Simulation summary

zinc telluride (ZnTe) (F-43m), substitutional beryllium on the zinc site by hybrid DFT (HSE06) => minimum Be–Te interatomic distance in charge state 0 2.47 Å, distance of the Be atom from the lattice site, charge 0 0.03 Å